First-principles data

Q: What does the RPA on two polymorphs (on r2SCAN's orbitals) give for rock-salt HfN (space group Fm-3m)?
A: The energy above the other structure by the RPA is 31 meV per atom.